DFT results

orthorhombic BaCu₂Se₂ (Pnma), under biaxial strain of +2.4% in the (001) plane, other dimensions fixed | r²SCAN | mean nearest-neighbor separation: 2.638 angstrom | smallest first-neighbour distance of copper: 2.489 angstrom | maximum first-shell bond length around copper: 2.825 angstrom
cubic copper germanide (Cu₃Ge) (Pm3̄m), +0.75% shear, axes [001] and [110] | r²SCAN | mean nearest-neighbor separation: 2.591 angstrom | smallest first-neighbour distance of germanium: 2.591 angstrom | maximum first-shell bond length around germanium: 2.605 angstrom
TiIr2Ni (I-4m2), on the lattice of TiCo2Ni | r²SCAN | mean nearest-neighbor separation: 2.534 angstrom | average distance from the Ir site to its 12 nearest neighbors: 2.548 angstrom
tetragonal N₂ScTi (P4/mmm), in the unit cell of ScZrN₂ | r²SCAN | mean nearest-neighbor separation: 2.270 angstrom | average distance from the Ti site to its 6 nearest neighbors: 2.273 angstrom
tetragonal BaCaO₆Ta₂ (P4/mmm), in the unit cell of BaSrTa₂O₆ | r²SCAN | mean nearest-neighbor separation: 2.186 angstrom | average distance from the Ca site to its 12 nearest neighbors: 2.835 angstrom
triclinic HfO₈Zr₃ (P1), under biaxial strain of +1.5% in the (001) plane, other dimensions fixed | r²SCAN | mean nearest-neighbor separation: 2.081 angstrom | smallest first-neighbour distance of oxygen: 2.044 angstrom | maximum first-shell bond length around oxygen: 2.312 angstrom
trigonal Hg₄SSe₃ (P3m1), in the unit cell of Cd₄SSe₃ | GGA-PBEsol | mean nearest-neighbor separation: 2.594 angstrom | average distance from the Hg site to its 4 nearest neighbors: 2.611 angstrom
Y2NiGe3 (P6/mmm), +3% biaxial strain in the (11-20) plane, other dimensions held | r²SCAN | mean nearest-neighbor separation: 2.575 angstrom | smallest first-neighbour distance of yttrium: 3.127 angstrom | maximum first-shell bond length around yttrium: 3.291 angstrom
Cs2PdS2 (Cmc21), -3.6% biaxial strain in the (100) plane, other dimensions held | HSE | mean nearest-neighbor separation: 2.769 angstrom | smallest first-neighbour distance of sulfur: 2.376 angstrom | maximum first-shell bond length around sulfur: 2.379 angstrom
trigonal Se₈Sn₃Zr (P3̄m1), +3.38% shear, axes [112̄0] and [0001] | HSE06+D3 | mean nearest-neighbor separation: 2.695 angstrom | smallest first-neighbour distance of tin: 2.681 angstrom | maximum first-shell bond length around tin: 2.716 angstrom
rhombohedral CoPtSi₂Ti₂ (R3m), in the unit cell of Ti₂CoNiSi₂ | r²SCAN | mean nearest-neighbor separation: 2.336 angstrom | average distance from the Pt site to its 7 nearest neighbors: 2.444 angstrom
tetragonal BiNY₂ (P4/nmm), +6.75% shear, axes [100] and [001] | r²SCAN | mean nearest-neighbor separation: 2.485 angstrom | smallest first-neighbour distance of nitrogen: 2.208 angstrom | maximum first-shell bond length around nitrogen: 2.425 angstrom
orthorhombic Cu₄Ni₃Ru (Cmm2), +3.38% shear, axes [010] and [100] | GGA-PBEsol | mean nearest-neighbor separation: 2.451 angstrom | smallest first-neighbour distance of ruthenium: 2.425 angstrom | maximum first-shell bond length around ruthenium: 2.616 angstrom
Hf3TiS8, sheet, -3% biaxial strain in its plane | HSE | mean nearest-neighbor separation: 2.470 angstrom | geometric thickness (center to center of the outermost atoms): 3.034 angstrom | smallest first-neighbour distance of sulfur: 2.404 angstrom | maximum first-shell bond length around sulfur: 2.533 angstrom
CaAg2 (Imma), +2% biaxial strain in the (001) plane, other dimensions held | r²SCAN | mean nearest-neighbor separation: 2.936 angstrom | smallest first-neighbour distance of calcium: 3.270 angstrom | maximum first-shell bond length around calcium: 4.099 angstrom
CoPt5 (P4/mmm), on the lattice of CoAu5 | GGA-PBEsol | mean nearest-neighbor separation: 2.769 angstrom | average distance from the Pt site to its 12 nearest neighbors: 2.844 angstrom